{"formula": "thermal ALD of Co on Co(0001) from CoH(PF3)4, then CH3OH", "case": "doses: 10 Pa for 2 s then 100 Pa for 10 s, with 5 s purges", "xc": "a mean-field microkinetic model on rev-vdW-DF2 (worse than guessing on published processes)", "remark": "this model missed its lab check; may miss an oxide, with no Hubbard U; saturation is unsure, as dense layers rebuild the surface; unlimited, CVD-like growth from an endless supply of gas, with solid C favoured; not yet steady", "net Co loading per cycle at T = 100 °C [atoms/nm²]": 0.55}
{"formula": "thermal-mode ALD of CoSi2, step 1 Co(CH2CHCH2)(CO)3, step 2 SiH4, on the CoSi2(110) growth surface with both Co and Si in the terminating layer", "case": "doses: 10 Pa for 2 s then 100 Pa for 10 s, with 5 s purges", "xc": "a mean-field microkinetic model on RPBE//rev-vdW-DF2 (worse than guessing on published processes)", "remark": "this model missed its lab check; the model has no sink for the precursor's carbon, so any that stays limits growth; no growth of CoSi2; that may be false, as this functional puts deposition too far uphill; not yet steady", "net Co loading per cycle at T = 100 °C [atoms/nm²]": 0.00, "net Si loading per cycle at T = 100 °C [atoms/nm²]": 0.0081}